Q: What does r²SCAN give for Ni1 Pt2 Rh1 (space group P4/mmm)?
A: The nearest neighbours (Ni–Pt) is 2.70 Å and the nearest neighbours (Rh–Pt) is 2.70 Å.

Q: What does r²SCAN give for In1 Ni4 U1 (space group F4̄3m)?
A: The unscreened plasma energy of free electrons is 2.09 eV, the lowest plasmon is 14.62 eV, the sunlight absorbed by an opaque piece is 44 %, the daylight through a 10 nm film is 21 % and the mean interband ε2 from 800 to 2500 nm is 41.

Task: estimate the r²SCAN result for Ge2 Pd3 Sc2 (space group C2/m).
Answer: elastic constant (C11) 199 GPa, elastic constant (C12) 86.7 GPa, elastic constant (C13) 83.3 GPa, elastic constant (C22) 176 GPa, elastic constant (C23) 115 GPa and elastic constant (C33) 173 GPa

Q: What does r²SCAN give for Cu2 F2 Se1 Sr2 Te1 (space group P4mm)?
A: The field gradient Vzz (Se) is -3.36 ×10²¹ V/m², the field gradient's asymmetry (Se) is 0.00, the field gradient Vzz (F) is 0.36 ×10²¹ V/m² and the field gradient's asymmetry (F) is 0.79.

Q: What does r²SCAN give for Cu2 Mg3 Ni1 (space group Cmmm)?
A: The quadrupole coupling size (Cu) is 3.58 MHz and the highest NQR line (Cu) is 1.79 MHz.

Task: estimate the r2SCAN+U result for B2 Mn1 O10 Zn5 (space group Pmc2₁).
Answer: volume 9.7 Å³/atom

Task: estimate the r²SCAN result for Ca1 Ga3 Gd1 O7 (space group Cmm2).
Answer: mean Bader basin volume (Ca) 12.9 Å³, mean Bader basin volume (Gd) 15.2 Å³, mean Bader basin volume (Ga) 8.8 Å³ and mean Bader basin volume (O) 15.2 Å³

Task: estimate the r²SCAN result for Nb2MnRh3 (space group Cmmm).
Answer: quadrupole coupling size (Mn) 8.15 MHz and highest NQR line (Mn) 2.31 MHz

Task: estimate the r²SCAN result for Cu8 Rb3 S6 (space group C2/m).
Answer: elastic constant (C11) 70.7 GPa, elastic constant (C12) 28.0 GPa, elastic constant (C13) 29.1 GPa, elastic constant (C22) 94.7 GPa, elastic constant (C23) 26.3 GPa and elastic constant (C33) 78.9 GPa

Task: estimate the r2SCAN+U+rVV10 result for Br9 K1 Mn3 Rb2 (space group R3̄m).
Answer: electrons per atom (filled shells, Rb 4p) 6.0, band centre from the valence band top (filled shells, Rb 4p) -9.84 eV, electrons per atom (filled shells, K 3p) 6.0, band centre from the valence band top (filled shells, K 3p) -13.04 eV, electrons per atom (filled shells, Mn 3d) 5.2 and band centre from the valence band top (filled shells, Mn 3d) -3.19 eV

Q: What does r²SCAN give for Ge1 Mo6 Pt1 (space group Pm3̄)?
A: The energy of formation is -0.15 eV/atom.

Q: What does r2SCAN+rVV10 give for Ac1 Ce1 Rb2 Te4 (space group P2/m)?
A: The field gradient Vzz (Ac) is 5.89 ×10²¹ V/m² and the field gradient's asymmetry (Ac) is 0.41.